Calculated properties

crystal  system  method  remark  result
the gas-phase protolysis Si(CH3)3(OH) + H2O → Si(CH3)2(OH)2 + CH4  -  r2SCAN-D4//ωB97X-D3(BJ)  -  reaction enthalpy at 298 K -119.3 kJ/mol
homogeneous gas reaction in which Sn(C₂H₅)Cl and Zn(C₂H₅)₂ swap ligands to yield Sn(C₂H₅)₂ and Zn(C₂H₅)Cl  -  r2SCAN-D4//ωB97X-D3(BJ)  not checked against measurements  reaction enthalpy at 298 K 0.8 kJ/mol
homogeneous gas reaction in which CrO₂Cl₂ and SiH₂Cl₂ swap ligands to yield CrH(O)₂Cl and SiHCl₃  -  CCSD(T)//ωB97X-D3(BJ)  not checked against measurements; a species has a lower, rearranged form  reaction enthalpy at 298 K -9.3 kJ/mol
Br + AlH(CH₃)₂ → HBr + Al(CH₃)₂ (abstraction, gas phase)  -  CCSD(T)//ωB97X-D3(BJ)  -  reaction enthalpy at 298 K -7.6 kJ/mol
reaction of Zr(N(CH₃)₂)4 with BH₃ in the gas phase to give ZrH(N(CH₃)₂)3 and BH₂N(CH₃)₂  -  PBE0-D3(BJ)//ωB97X-D3(BJ)  not checked against measurements  reaction enthalpy at 298 K -76.0 kJ/mol
VOCl₂ + SiCl₄ abstraction channel of the gas-phase VOCl₃ + SiCl₃ reaction  -  CCSD(T)//ωB97X-D3(BJ)  the same calculation in ωB97M-V missed its lab check on transition metals' reaction enthalpies  reaction enthalpy at 298 K -141.7 kJ/mol
the gas-phase ligand exchange Ti(N(CH3)2)4 + SiH2Cl2 → TiH(N(CH3)2)3 + SiHCl2N(CH3)2  -  PBE0-D3(BJ)//ωB97X-D3(BJ)  not checked against measurements  reaction enthalpy at 298 K 21.7 kJ/mol
the gas-phase protolysis Ga(C2H5)2F + HF → Ga(C2H5)F2 + C2H6  -  r2SCAN-D4//ωB97X-D3(BJ)  -  reaction enthalpy at 298 K -112.6 kJ/mol
gas-phase reaction between CuCl and SiHCl yielding the insertion product Cu(SiHCl₂)  -  ωB97M-V//ωB97X-D3(BJ)  this method missed its lab check on transition metals' reaction enthalpies  reaction enthalpy at 298 K -214.7 kJ/mol; Gibbs energy of reaction at 100 °C and 1 bar -158.8 kJ/mol; Gibbs energy of reaction at 200 °C and 1 bar -143.6 kJ/mol; Gibbs energy of reaction at 300 °C and 1 bar -128.5 kJ/mol; Gibbs energy of reaction at 400 °C and 1 bar -113.5 kJ/mol
homogeneous gas reaction in which Ti(CH₃)Cl₃ and AlCl₃ swap ligands to yield TiCl₄ and Al(CH₃)Cl₂  -  CCSD(T)//ωB97X-D3(BJ)  not checked against measurements  reaction enthalpy at 298 K -15.6 kJ/mol
the gas-phase ligand exchange Ni(tmeda)Cl2 + Al(C2H5)3 → Ni(tmeda)(C2H5)Cl + Al(C2H5)2Cl  tmeda: tetramethylethylenediamine  PBE0-D3(BJ)//ωB97X-D3(BJ)  not checked against measurements; a ground state's spin is unsure  reaction enthalpy at 298 K 22.7 kJ/mol